Computed values

optB86b-vdW gives EuGa$_2$Se$_4$ (Fddd) a spin magnetic moment of Eu of 6.81 μ_B. HSE06+D3 predicts that EuTiO3 (Pm-3m) has a spin magnetic moment of Eu of 6.81 μ_B.